DFT results

According to GGA-PBEsol, wurtzite GaN doped with 33.3% Sc on the cation sites ((0001) film at +2% biaxial strain, one quasi-random Ga32Sc16N48 cell) (remark: not checked against measurements) has a squared thickness-mode coupling factor k_t² of 19.8 %.